DFT results

[DD-r²SCANH with spin-orbit coupling] Rb₂PtSe₂ (space group Immm, no. 71): calculated bandgap energy = 2.50 eV
[r2SCAN meta-GGA] Cs₂TeF₆ (space group Fm-3m, no. 225): calculated bandgap energy = 4.58 eV